First-principles data

PBE run on VBC (P-6m2), (11-20) surface, 6.9 Å film finished: electronic density of states near the Fermi level (within about 0.2 eV) = 0.615 states/eV per atom
PBEsol run on MgPb (Pmma), (100) surface, 13.3 Å film (remark: doubtful: the k-mesh, or the interpolation on it, may be too coarse) finished: electronic density of states near the Fermi level (within about 0.2 eV) = 0.412 states/eV per atom
PBEsol run on AgAl (R-3m) finished: electronic density of states near the Fermi level (within about 0.2 eV) = 0.295 states/eV per atom
PBEsol run on bcc iron, (110) slab, t_film = 13.8 Å finished: electronic density of states near the Fermi level (within about 0.2 eV) = 1.046 states/eV per atom, spin polarization ratio near the Fermi energy = 25.40 %, maximum site-projected spin moment = 2.443 μ_B
LDA run on MoN (P63/mmc), (11-20) surface, 7.0 Å film finished: electronic density of states near the Fermi level (within about 0.2 eV) = 0.597 states/eV per atom
r2SCAN run on NiAsSe (P213), (001) surface, 5.9 Å film finished: electronic density of states near the Fermi level (within about 0.2 eV) = 0.804 states/eV per atom
r2SCAN run on B2 TiRu, (110) slab, t_film = 10.8 Å finished: electronic density of states near the Fermi level (within about 0.2 eV) = 0.617 states/eV per atom
r2SCAN+SOC run on LiAuAsCl (Pmmn), (010) surface, 14.3 Å film finished: electronic density of states near the Fermi level (within about 0.2 eV) = 0.138 states/eV per atom